DFT results

compound; space group; case; functional; remark; result
double perovskite ReZnBa2O6; -; Pb on the Ba site, 1 of 8 replaced; r2SCAN+rVV10; -; "cell spin magnetic moment 4 μB; maximum site-projected spin moment 0.550 μB"
monoclinic IrSr3O6; No. 14; neutral Sr monovacancy (8-fold site), periodic cell with 40 atoms; optB88-vdW; "not the ground state; doubtful: the moment doesn't fit the electron count, so bands are partly filled on this k-mesh"; "cell spin magnetic moment 9.843 μB; maximum site-projected spin moment 1.373 μB"
triclinic Li9Cs6S2Br13; No. 1; far configuration; PBEsol+SOC; -; "cell spin magnetic moment 1.997 μB; maximum site-projected spin moment 0.426 μB; maximum absolute local orbital moment 0.013 μB"
tetragonal MnGe2; No. 140; Co on the Mn site, 1 of 8 replaced; DFT (LDA); doubtful: the result may owe much to the strain of another method's geometry; "cell spin magnetic moment 11.65 μB; maximum site-projected spin moment 2.517 μB"
LaZn3N3; P63/mmc; Al substituting for Zn (4-fold site), 1 in 18; DFT-PBEsol; doubtful; "cell spin magnetic moment 0.250 μB; maximum site-projected spin moment 0.032 μB"
orthorhombic TiHf3Ba4O12; No. 38; neutral O monovacancy (site 1 of 5), periodic cell with 40 atoms; hybrid DFT (HSE06); doubtful; cell spin magnetic moment 0.000 μB
2H-GaP; -; vanadium on the Ga site, 1 of 18 replaced; r2SCAN+D3(BJ); -; "cell spin magnetic moment 2 μB; maximum site-projected spin moment 1.761 μB"
tetragonal LiFrPo; No. 129; neutral interstitial Cu atom, periodic cell with 24 atoms; DFT (r2SCAN); -; cell spin magnetic moment 0.999 μB
rhombohedral Bi2Rh3S2; No. 166; Mn on the Rh site, 1 of 12 replaced; HSEsol; doubtful; cell spin magnetic moment 6.305 μB
SrCu2O2; I41/amd; P substituting for O, 1 in 20; DFT-PBEsol; -; "cell spin magnetic moment 1 μB; maximum site-projected spin moment 0.164 μB"
rhombohedral AlCr3Mn2S8; No. 166; neutral Mn monovacancy, periodic cell with 28 atoms; DFT-PBEsol; doubtful: the moment doesn't fit the electron count, so bands are partly filled on this k-mesh; "cell spin magnetic moment 3.221 μB; maximum site-projected spin moment 3.814 μB"
rhombohedral NbTi2CrN4; No. 160; neutral N monovacancy (next to 6 Ti), periodic cell with 32 atoms; DFT-PBEsol; doubtful; cell spin magnetic moment 7.771 μB